Calculated properties

Task: estimate the PBE+D3 result for Be3CdS3Se (space group R3m).
Answer: volume 17.3 Å³ per atom

Q: What does optB88-vdW give for silver (space group Im-3m)?
A: The density of states within about 0.2 eV of the Fermi level is 0.280 states/eV per atom, the mean Fermi velocity is 14.19 10⁵ m/s and the energy relative to the R-3m structure is 24.96 meV/atom.